DFT results

The (103) surface of ScNi2Si2 in I4/mmm (no spin) was studied in r²SCAN, where its electron work function equals 4.43 eV.